DFT results

Formula & Symmetry & Method & Computed energy gap [eV] & measured \\
\hline
cobalt gallate & P4$_1$22, No. 91 & r²SCAN+U & 2.1 & CoGa2O4 (spinel, Fd-3m): band gap 3.55 eV \\
Ti-Mn-Ni-Al compound TiMnNiAl & F-43m, No. 216 & HSE06 & 0.5 & - \\
Na$_3$Mn$_3$VSe$_8$ (sodium manganese vanadium selenide) & R-3m, No. 166 & HSE06 & 0.0 & - \\
Y$_2$Zr$_8$O$_{19}$ (yttrium zirconium oxide) & P-4m2, No. 115 & HSE06 & 3.7 & Zr0.8Y0.2O1.9 (alloy, Fm-3m): optical gap 6.0 eV (direct allowed transition fit; aerosol-assisted CVD film, Tauc plot) \\
Y-Ag-Ga compound YAgGa & Imm2, No. 44 & r2SCAN & 0.0 & - \\
PdIn2Sn2 & I41/amd & r2SCAN & 0.0 & - \\
AgZrF$_6$ (silver zirconium fluoride) & P-1, No. 2 & r2SCAN & 1.0 & - \\
Tl$_2$SrNpF$_8$ (thallium strontium neptunium fluoride) & Pmmm, No. 47 & HSE06 & 3.5 & - \\
NaMnVS$_3$ (sodium manganese vanadium sulfide) & P-1, No. 2 & HSE06 & 1.1 & - \\
LaYS2 & R3m & r2SCAN & 0.0 & - \\
Sr$_2$Ba$_2$Sb$_2$S & I4/mmm, No. 139 & HSE06 & 1.2 & - \\
CuPdSe4 & P2/c & HSE06 & 0.0 & - \\
Rh$_2$Ba$_6$AsI$_3$ & C2/m, No. 12 & HSE06 & 1.3 & - \\
Ba$_2$FePdO$_6$ (barium iron palladium oxide) & Fm-3m, No. 225 & HSE06 & 0.1 & - \\
Li$_3$YSe$_3$ (lithium yttrium selenide) & R-3, No. 148 & r2SCAN & 2.9 & - \\
PtAlO$_4$ (platinum aluminum oxide) & I4$_1$md, No. 109 & HSE06 & 0.3 & - \\
PdPt14Cu & Amm2 & r2SCAN & 0.0 & - \\
Ni$_8$Ir$_2$Ge (nickel iridium germanide) & C2/m, No. 12 & HSE06 & 0.0 & - \\
Nb$_3$VSe$_8$ (niobium vanadium selenide) & R-3m, No. 166 & HSE06 & 0.0 & - \\
Fr$_4$Ag$_3$F$_{10}$ (francium silver fluoride) & I4/mmm, No. 139 & HSE06 & 0.0 & - \\
Y-Ni-Sn compound Y$_6$NiSn$_2$ & P-62m, No. 189 & r2SCAN & 0.0 & - \\
LaMgH$_5$ (lanthanum magnesium hydride) & Cmcm, No. 63 & HSE06 & 2.4 & - \\
Zr-Pd-Al compound Zr$_4$PdAl & I422, No. 97 & r2SCAN & 0.0 & - \\
Ag$_2$SrSiSe$_2$S$_2$ & C2, No. 5 & HSE06 & 1.4 & - \\
Cs$_2$RhAgH$_6$ (cesium rhodium silver hydride) & P-3m1, No. 164 & HSE06 & 3.7 & - \\
WTlSbO$_6$ & Ima2, No. 46 & HSE06 & 4.2 & - \\
NaTeO$_2$Br & P2$_1$/m, No. 11 & HSE06 & 3.3 & - \\
Ni$_2$CaGeN & Cmcm, No. 63 & r2SCAN & 0.0 & - \\
B1 lithium hydride & - & r2SCAN & 3.6 & - \\
MnRuAs$_2$ (manganese ruthenium arsenide) & Pmn2$_1$, No. 31 & HSE06 & 0.0 & - \\
CoSi$_{64}$ (cobalt silicide) & P-43m, No. 215 & HSE06 & 0.0 & - \\
Na$_5$MnS$_4$ (sodium manganese sulfide) & Pmmn, No. 59 & HSE06 & 1.1 & - \\